ωB97M-V/C-PCM//B3LYP-D4 predicts that the aqueous oxidation of the Si-Ge bond of Si(OH)3-GeH3 (a cluster model of SiGe) by H2SO5 (3 further explicit waters, etchant at 1 mol/L, its parts already together, multistep oxidation) (remark: this method missed its lab check) has a G(reactant complex) − G(separated reactants) at 25 °C of 12.0 kJ mol⁻¹, a free energy of TS1 with respect to the isolated reactants at 25 °C (Si–O formation with 2 H transfers) of 54.4 kJ mol⁻¹, a relative Gibbs energy of the intermediate adduct (25 °C, separated reactants taken as zero) of 54.3 kJ mol⁻¹, a Gibbs energy of the second transition state relative to the separated reactants, Ge-O forms, Si-Ge breaks, O-O breaks and 2 H transfers, 25 °C of 97.8 kJ mol⁻¹ and a relative free energy of the product complex (PC) at 25 °C, with the sum of the isolated reactants set to zero of -471.4 kJ mol⁻¹.